Ba<sub>2</sub>LaTaO<sub>6</sub> (R-3, No. 148), Ca atom occupying a Ba lattice site, 1 out of 8 by HSE06 -> a-axis lattice constant 6.115 Å, unit cell dimension c 14.74 Å, avg. dopant–NN distance (3 neighbors) 2.457 Å, relative change in mean atomic volume -1.183 %
NiAgCu<sub>4</sub>Al<sub>2</sub>(11-20) slab (R3m, No. 160), 6.2 Å thick film by SG4 -> mean density of states in a window of roughly ±0.2 eV centred on E<sub>F</sub> 0.421 states/eV per atom
Sr<sub>2</sub>Zn<sub>3</sub>InAl<sub>4</sub> (P-4m2, No. 115), neutral Sr-on-Al antisite (site 1 of 3), 30 atoms per supercell by HSE06 -> mean density of states in a window of roughly ±0.4 eV centred on E<sub>F</sub> 0.304 states/eV per atom
Nb<sub>3</sub>V<sub>8</sub>Al (P3m1, No. 156), Ta atom occupying a vanadium lattice site (site 2 of 4), 1 out of 24 by HSE12s -> mean density of states in a window of roughly ±0.4 eV centred on E<sub>F</sub> 0.859 states/eV per atom
K<sub>2</sub>SrCd<sub>2</sub>O<sub>4</sub> (C2/m, No. 12), neutral Sr-on-Cd antisite, 27-atom supercell, referenced to the pure elements by PBEsol -> formation enthalpy -2.31 eV
Hf<sub>4</sub>Ru<sub>5</sub>Zn (P4/mmm, No. 123), neutral Ru vacancy defect (14-fold site), 40-atom supercell, referenced to the pure elements by r2SCAN -> formation enthalpy 2.89 eV
V2WMo2 (R-3m), (10-11) surface, 10.8 Å film by r2SCAN -> mean density of states in a window of roughly ±0.2 eV centred on E<sub>F</sub> 0.796 states/eV per atom
Nb<sub>5</sub>Ni, (010)-oriented film, ~13 Å slab cut parallel to {110} of the cubic parent structure, with Ta occupying the outermost Nb sites by PBEsol -> mean density of states in a window of roughly ±0.2 eV centred on E<sub>F</sub> 1.187 states/eV per atom
Ag<sub>8</sub>Ge, (100)-oriented film, approximately 9 Å thick, with Li on the outermost Ag sites by PBEsol (remark: doubtful) -> mean density of states in a window of roughly ±0.2 eV centred on E<sub>F</sub> 0.424 states/eV per atom
Co<sub>2</sub>PtCu<sub>2</sub> (Immm, No. 71) by MS-B86bl -> mean density of states in a window of roughly ±0.2 eV centred on E<sub>F</sub> 0.810 states/eV per atom, spin polarization near the Fermi level -55.98 %, largest single-site spin moment (m<sub>max</sub>) 1.890 Bohr magnetons
Hf<sub>6</sub>Zr<sub>2</sub>N (Fm-3m, No. 225) by optB88-vdW -> mean density of states in a window of roughly ±0.2 eV centred on E<sub>F</sub> 1.062 states/eV per atom
β-gallium monoselenide, Rh atom occupying a Se lattice site, 1 out of 16 by HSE06+D3(BJ) (remark: doubtful: it includes the strain energy of another functional's geometry) -> substitutional energy 3.05 eV